Calculated properties

When the band of the O-H stretch of weakly hydrogen-bonded OH bonded to Si (the highest in wavenumber of 3 such; one mode per cell) at the reacting site after the step O-H* + HfI4 → O-HfI3* + HI on low-cristobalite SiO₂(101) (single-silanol coverage: 4.9 nm⁻²) (1.6 nm² cell) is calculated with HSE06-D3(BJ) (remark: not checked against measurements; the product may have lower forms), the per-cell infrared absorption intensity for light polarized normal to the surface is 4.4 km/mol.